{"compound": "Ba₂FeNbO₆ (barium iron niobate)", "space_group": "#123", "system": "ordering with P4/mmm symmetry, 67% of pairs unlike", "method": "GGA-PBEsol", "volume [Å³ per atom]": 13}
{"compound": "PtCoOSe", "space_group": "#160", "method": "GGA-PBEsol", "volume [Å³ per atom]": 13}